Simulation summary

transition-state theory on HSE06-D3(BJ)//r2SCAN+rVV10 predicts that methoxo(methyl)bis(methylcyclopentadienyl)hafnium adsorbed on a full inhibitor layer of ethanol (bound by EtOH + OH* → C2H5O* + H2O; 5.9 per nm²), less one molecule per cell, on amorphous HfO2 with 6.7 OH/nm² (1.19 nm² supercell, gas pressure 10 Pa) (remark: not checked against measurements; one patch of a glass that a learned potential made; with estimated vibrations) has a log10 of the equilibrium site occupancy (fraction of sites) by the intact molecule at 250 °C, neglecting reactions of -5.8.
optB88-vdW//r2SCAN+rVV10 gives the reaction [C4H7O2]* + MoO2Cl2 → Cl* + [C4H7O2]MoO2Cl* at a full inhibitor layer of butanoic acid (bound by nPrCOOH → C4H7O2* + ½ H2; 5.6 per nm²) on TiN (100), bare (cell footprint 1.78 nm²) (remark: not checked against measurements; from a constrained structure, not a true saddle; the adsorbed precursor is ionized, so this holds only at about one per cell; the constraint may raise the top) an activation barrier from the adsorbed state of 1.94 eV.
transition-state theory on r2SCAN+rVV10 predicts that the reaction C6H6N* + H2O → aniline + OH* at a full inhibitor layer of aniline (bound by aniline → C6H6N* + ½ H2; 2.7 per nm²) on clean W(110) (1.48 nm² supercell, gas pressure 10 Pa) (remark: this method missed its lab check on layers' densities and losses) has a log10 of the desorption rate constant of the gaseous product in s⁻¹ at 250 °C of -5.4 and a log10 of the fraction of impinging molecules that react at 250 °C of -14.3.
rev-vdW-DF2//r2SCAN+rVV10 predicts that the reaction Hf(NMe2)4 → C8H23HfN4* + H* (by C-H scission; Hf(NMe2)4 = tetrakis(dimethylamido)hafnium) at a full inhibitor layer of 1,2-ethanedithiol (bound by ethanedithiol → C2H5S2* + ½ H2; 3.2 per nm²), less one molecule per cell, on clean Ru(0001) (cell footprint 1.57 nm²) (remark: not checked against measurements) has an apparent barrier (transition state vs. separated reactants) of -0.05 eV, an activation barrier from the adsorbed state of 0.90 eV, a shift of the transition-state energy by the inhibitor, inhibited less uninhibited surface, each at its best site of 2.78 eV and a ΔE_rxn (separated reactants → adsorbed products) of -0.83 eV.
transition-state theory on HSE06-D3(BJ)//r2SCAN+rVV10 gives the reaction N-H* + MoOCl4 → N-MoOCl3* + HCl on α-cristobalite SiO2(101) with 4.9 NH2 per nm² (1.63 nm² cell, gas at 10 Pa) (remark: r2SCAN+rVV10 missed its lab check on sticking probabilities; the slab has a lower form; the surface is metastable, as it has a lower form) an Arrhenius activation energy for reaction from the adsorbed state (250 °C) of 0.70 eV, a common logarithm of the forward reaction rate coefficient (per second, from the adsorbed state) at 250 °C of 5.4 and a log10 of the fraction of impinging molecules that react at 250 °C of -0.4.
transition-state theory on optB88-vdW//r2SCAN+rVV10 predicts that the reaction [C4H9S]* + Ru(tmm)(CO)3 → [C4H9S]Ru(tmm)(CO)2* + CO (Ru(tmm)(CO)3 = tricarbonyl(trimethylenemethane)ruthenium) at a full inhibitor layer of butanethiol (bound by BuSH → C4H9S* + ½ H2; 6.1 per nm²), less one molecule per cell, on clean Cu(111) (1.48 nm² supercell, gas pressure 10 Pa) (remark: not checked against measurements; a higher saddle may lie on the way; from a constrained structure, not a true saddle; with estimated vibrations) has a common logarithm of the forward reaction rate coefficient (per second, from the adsorbed state) at 250 °C of -15.3 and a log10 of the fraction of impinging molecules that react at 250 °C of -26.6.
transition-state theory on r2SCAN+rVV10 predicts that dicobalt hexacarbonyl tert-butylacetylene adsorbed on a-Si3N4 surface bearing 4.3 NH2 groups and 4.3 NH groups per nm² (1.16 nm² supercell, gas pressure 10 Pa) (remark: not checked against measurements; a lower, reacted state exists; one patch of a glass that a learned potential made; the slab has a lower form) has a log10 of the equilibrium site occupancy (fraction of sites) by the intact molecule at 250 °C, neglecting reactions of -6.3.